Simulation summary

crystal  system  method  remark  energy change on dissociation at 0 K [eV]
gas-phase dissociation WCp(CO)2⁺ → W(CO)2⁺ + Cp  -  ωB97M-V//ωB97X-D3(BJ)  not checked against measurements; a ground state's spin is unsure  5.34
gas-phase dissociation Mo(NtBu)2(OH)⁻ → Mo(NtBu)(OH) + NtBu⁻  -  ωB97M-V//ωB97X-D3(BJ)  not checked against measurements  5.50
gas-phase dissociation B(SMe)3⁺ → B(SMe)2 + SMe⁺  -  ωB97M-V//ωB97X-D3(BJ)  not checked against measurements  4.80
gas-phase fragmentation of SiHClBr⁺ to Br⁺ and neutral SiHCl  -  ωB97M-V//ωB97X-D3(BJ)  not checked against measurements  6.57
CH⁺ formation from gaseous CHBr⁺ by neutral loss of Br  -  ωB97M-V//ωB97X-D3(BJ)  not checked against measurements  4.98
anion dissociation (SiCl₂BrI⁻ → SiCl₂I⁻ + Br, gas phase)  -  ωB97M-V//ωB97X-D3(BJ)  not checked against measurements  1.95
the gas-phase dissociation RhCp(C2H4)2⁻ → Rh(C2H4)2 + Cp⁻  -  ωB97M-V//ωB97X-D3(BJ)  not checked against measurements; the ion is at best metastable  1.44
removal of a neutral GeH₃ fragment from Zn(GeH₃)Cl⁺ in vacuum to leave ZnCl⁺  -  ωB97M-V//ωB97X-D3(BJ)  not checked against measurements  2.10
anion dissociation (SnFI₃⁻ → SnI₃⁻ + F, gas phase)  -  ωB97M-V//ωB97X-D3(BJ)  not checked against measurements  3.30
WO₂I⁺ formation from gaseous WO₂I₂⁺ by neutral loss of I  -  ωB97M-V//ωB97X-D3(BJ)  not checked against measurements  2.15
gas-phase dissociation Sr(C5Me5)⁺ → Sr⁺ + C5Me5  -  ωB97M-V//ωB97X-D3(BJ)  not checked against measurements  3.64
the gas-phase dissociation WCp(CO)2(NO)⁻ → W(CO)2(NO)⁻ + Cp  -  ωB97M-V//ωB97X-D3(BJ)  not checked against measurements; a ground state's spin is unsure; spin-contaminated  4.75
gas-phase fragmentation of ZrCl(NH₂)₃⁺ to Cl⁺ and neutral Zr(NH₂)₃  -  ωB97M-V//ωB97X-D3(BJ)  not checked against measurements  9.56
gas-phase fragmentation of CH₂FCl⁺ to Cl⁺ and neutral CH₂F  -  ωB97M-V//ωB97X-D3(BJ)  not checked against measurements  5.13
CN⁺ formation from gaseous ICN⁺ by neutral loss of I  parent molecule: cyanogen iodide  ωB97M-V//ωB97X-D3(BJ)  not checked against measurements  6.58
gas-phase dissociation HfCl3(NEt2)⁺ → HfCl3⁺ + NEt2  -  ωB97M-V//ωB97X-D3(BJ)  not checked against measurements  3.68